DFT results

## amorphous oxide with a metal composition of In:Ga:Zn = 1:2:1, Ga atom (neighbours O at 1.88, 1.89, 1.89, 1.92 and 2.24 Å; nearest metal Zn at 2.92 Å; 2.38 Å from the defect) at interstitial H (charge +1; as a hydroxyl; nearest metals Ga at 2.4 Å, Ga at 2.4 Å, Zn at 2.6 Å, Zn at 2.7 Å and In at 2.8 Å)
HSE06 ΔSCF on r2SCAN geometries results
remark: not checked against measurements; a learned potential made the glass; without the cell's charged background, about 0.2 eV higher per unit of positive charge
Ga 2p binding energy relative to the average for gallium in the defect-free film: 0.51 eV

## In-Ga-O in the amorphous phase (In:Ga at. ratio 2:1), Ga atom (with a share of the trapped electrons; neighbours O at 1.90, 1.92 and 1.92 Å; nearest metal Ga at 2.60 Å; 2.77 Å from the defect) at an O vacancy holding one H (charge -1; as H on metal; the missing O was bonded to 1 In and 2 Ga; nearest metals Ga at 1.8 Å, Ga at 2.0 Å, In at 2.4 Å, Ga at 2.8 Å and In at 3.1 Å)
LAK ΔSCF on r2SCAN geometries results
remark: not checked against measurements; a learned potential made the glass; it may ionize in a larger cell; metals trap two of the electrons, and in HSE06 such forms are almost never as stable as charge +1; without the cell's charged background, about 0.2 eV higher per unit of positive charge
Ga 2p binding energy relative to the average for gallium in the defect-free film: -0.53 eV